{"formula": "CdSe2TeZn2", "sg": "P3m1, No. 156", "xc": "HSE06", "calculated smallest direct gap [eV]": 0.739, "hole mass (harmonic mean over directions) [m_e]": 0.288}
{"formula": "Al2Se4Te", "sg": "I4/m, No. 87", "xc": "HSE06", "calculated smallest direct gap [eV]": 2.636}
{"formula": "InGa4AlSb6", "sg": "P3m1", "case": "-1.5% uniaxial strain along [11-20]", "xc": "HSE06", "calculated smallest direct gap [eV]": 0.446, "energy relative to the unstrained cell [meV/atom]": 1.825, "uniaxial stress, positive in tension [GPa]": -1.307}
{"formula": "AgCaInSe3", "sg": "Cm, No. 8", "xc": "optB86b-vdW", "calculated smallest direct gap [eV]": 0.396}
{"formula": "Cd3GeI8", "sg": "R-3m, No. 166", "xc": "rMS-RPBEl", "calculated smallest direct gap [eV]": 2.499}
{"formula": "Be2SSe4TeZn4", "sg": "P1, No. 1", "xc": "HSE06", "calculated smallest direct gap [eV]": 2.722}
{"formula": "Al5BiP3Sb", "sg": "R3m, No. 160", "xc": "HSE06", "calculated smallest direct gap [eV]": 0.551}
{"formula": "HgTe (mercury telluride)", "sg": "P3221, No. 154", "expt.": "HgTe (F-43m): band gap = 0.0 eV (300 K)", "xc": "HSE06", "calculated smallest direct gap [eV]": 1.385}
{"formula": "As2BiH3Sr3Zn3", "sg": "R3, No. 146", "case": "at 2.5 GPa", "xc": "DD-r²SCANH", "calculated smallest direct gap [eV]": 2.039}
{"formula": "GeHfN4Pb2", "sg": "Cm, No. 8", "xc": "CAM-B3LYP", "calculated smallest direct gap [eV]": 5.984}
{"formula": "MoN2 (molybdenum dinitride)", "sg": "P63/mmc, No. 194", "xc": "RS-DDH", "calculated smallest direct gap [eV]": 1.487}
{"formula": "Al3InP4", "sg": "Pmm2, No. 25", "xc": "HISS", "calculated smallest direct gap [eV]": 2.495}
{"formula": "BaO10Si2Sr5", "sg": "Fmm2, No. 42", "case": "-1.2% biaxial strain in the (001) plane", "xc": "evGW@r²SCAN", "calculated smallest direct gap [eV]": 6.151}
{"formula": "AsCa5P7", "sg": "Cm, No. 8", "xc": "GW (G0W0 from r²SCAN)", "calculated smallest direct gap [eV]": 2.113}
{"formula": "yavapaiite-type GeO8P2Sr", "sg": "C2/m, No. 12", "xc": "optB88-vdW", "calculated smallest direct gap [eV]": 4.697}
{"formula": "Sc2InN3", "sg": "C2/c", "xc": "LAK", "calculated smallest direct gap [eV]": 2.107}